DFT results

When Lu5Co4Si14 (space group P21/c, #14) is calculated with r²SCAN, the ΔH_f is -0.61 eV per atom.

When Sc5GaSn3 (space group P63/mcm, #193) is calculated with r²SCAN, the ΔH_f is -0.73 eV per atom.

We ran r2SCAN+rVV10 on Ni2RhTe3 (space group P21/m, #11) and found that its ΔH_f is -0.24 eV per atom.

We ran r²SCAN on Mg5Ge3 (space group I4/mcm, #140) and found that its ΔH_f is -0.18 eV per atom.

We ran r²SCAN on Ca9Sn3N2 (space group P-3m1, #164) and found that its ΔH_f is -0.92 eV per atom.

We ran r2SCAN+rVV10 on CsK2TaPo4 (space group I-42m, #121) and found that its ΔH_f is -0.69 eV per atom.

We ran r2SCAN+rVV10 on C34H20F4O2 (space group P-1) and found that its ΔH_f is -0.15 eV per atom.

When SrIn (space group Cmcm, #63) is calculated with r²SCAN, the ΔH_f is -0.56 eV per atom.

When Zr6In2ON (space group I4/mmm, #139) is calculated with r²SCAN, the ΔH_f is -1.11 eV per atom.

When Mn2Ni9Bi (space group P4/mmm, #123) is calculated with r²SCAN, the ΔH_f is -0.05 eV per atom.

We ran r²SCAN on CaAuGaAl (space group Amm2, #38) and found that its ΔH_f is -0.62 eV per atom.

When Zn2FeWO6 (space group P1, #1) is calculated with r2SCAN+U, the ΔH_f is -1.85 eV per atom.

When CaCuPtO4 (space group Imma) is calculated with r2SCAN+U, the ΔH_f is -1.50 eV per atom.

When In2GaAlSe6 (space group C2/c) is calculated with r2SCAN+rVV10, the ΔH_f is -0.72 eV per atom.

When CaTi8Se16 (space group P-3m1, #164) is calculated with r2SCAN+rVV10, the ΔH_f is -1.39 eV per atom.

When HgScTc2O8 (space group P-3m1) is calculated with r2SCAN+rVV10, the ΔH_f is -1.78 eV per atom.

We ran r²SCAN on Li3PrAs2 (space group P-3m1, #164) and found that its ΔH_f is -1.15 eV per atom.

When SrMnIrSi2 (space group I-4m2, #119) is calculated with r²SCAN, the ΔH_f is -0.69 eV per atom.

We ran r2SCAN+rVV10 on CsTlSb (space group P-1) and found that its ΔH_f is -0.39 eV per atom.

We ran r²SCAN on ScRu6Ge6 (space group P6/mmm, #191) and found that its ΔH_f is -0.24 eV per atom.

When Na2Ba6Ru2V2O17 (space group P63/mmc, #194) is calculated with r²SCAN, the ΔH_f is -2.60 eV per atom.

We ran r²SCAN on Ti20Al3Si9 (space group Pm, #6) and found that its ΔH_f is -0.67 eV per atom.

We ran r2SCAN+rVV10 on Fr2U3S8 (space group C2/m, #12) and found that its ΔH_f is -1.61 eV per atom.

We ran r2SCAN+rVV10 on RbHg2AuCl8 (space group P-1) and found that its ΔH_f is -0.96 eV per atom.

When V2Al3 (space group C2/m) is calculated with r²SCAN, the ΔH_f is -0.28 eV per atom.

We ran r²SCAN on YAuGa5 (space group P4/mmm, #123) and found that its ΔH_f is -0.35 eV per atom.

When NdIr3B2 (space group P6/mmm, #191) is calculated with r²SCAN, the ΔH_f is -0.71 eV per atom.

When Ba2CaH6 (space group P-3m1) is calculated with r²SCAN, the ΔH_f is -0.60 eV per atom.

When LiMg2NpO6 (space group R3, #146) is calculated with r²SCAN, the ΔH_f is -2.69 eV per atom.

We ran r²SCAN on Cr5Rh (space group Cmmm, #65) and found that its ΔH_f is 0.00 eV per atom.

When Nb3MnGa2C2 (space group P3m1, #156) is calculated with r²SCAN, the ΔH_f is -0.47 eV per atom.

We ran r²SCAN on AgZn4Al (space group C2/c, #15) and found that its ΔH_f is 0.02 eV per atom.